Calculated properties

cesium dibromochloride (CsBr2Cl) (Pmc21), gap: HSE06, wavelength: 589, thickness: 500 | r2SCAN with spin-orbit coupling, by independent particles and with the shift to HSE06's gap, at 589 nm | refractive index at 589 nm, if that lies below the direct gap with spin-orbit coupling 2.21 | birefringence at 589 nm, if that lies below the direct gap with spin-orbit coupling 0.946
O5Sb4 (Imm2), gap: HSE06, wavelength: 589, thickness: 500 | r2SCAN with spin-orbit coupling, by independent particles and with the shift to HSE06's gap, at 589 nm | refractive index at 589 nm, if that lies below the direct gap with spin-orbit coupling 2.30 | birefringence at 589 nm, if that lies below the direct gap with spin-orbit coupling 0.008
α-BiBO, gap: HSE06, wavelength: 589, thickness: 500 | PBE with spin-orbit coupling, by independent particles and with the shift to HSE06's gap, at 589 nm | refractive index at 589 nm, if that lies below the direct gap with spin-orbit coupling 1.90 | birefringence at 589 nm, if that lies below the direct gap with spin-orbit coupling 0.165
Br2Cl2Se (I-42m), gap: HSE06, wavelength: 589, thickness: 500 | r2SCAN with spin-orbit coupling, by independent particles and with the shift to HSE06's gap, at 589 nm | refractive index at 589 nm, if that lies below the direct gap with spin-orbit coupling 2.50 | birefringence at 589 nm, if that lies below the direct gap with spin-orbit coupling 0.212
ordered Hf0.5Zr0.5OSe (R3), gap: HSE06, wavelength: 589, thickness: 500 | r2SCAN with spin-orbit coupling, by independent particles and with the shift to HSE06's gap, at 589 nm | refractive index at 589 nm, if that lies below the direct gap with spin-orbit coupling 2.89 | birefringence at 589 nm, if that lies below the direct gap with spin-orbit coupling 0.000